Simulation summary

We ran PBEsol on HSE06 geometries on a Ta_Hf center in monoclinic HfO₂ (charge -1, spin 1, about C1 symmetry, nucleus: Hf with 7 O at 2.06 to 2.25 Å, 3.39 Å from the atom with the most spin) (remark: hardly checked against measurements for such a metal; the isotropic part lacks core polarization) and found that its isotropic ¹⁷⁷Hf hyperfine coupling a is 7.42 MHz and its axial ¹⁷⁷Hf hyperfine coupling b (A∥ = a + 2b) is -0.23 MHz.